1. KNa<sub>2</sub>SbSe<sub>3</sub>S (Cm): DFT (PBEsol) mean Na-site bond distance (CN = 4) 3.026 angstrom
2. Na<sub>2</sub>HgSiS<sub>3</sub>Se (Cm): HSE06 hybrid DFT mean Na-site bond distance (CN = 4) 2.851 angstrom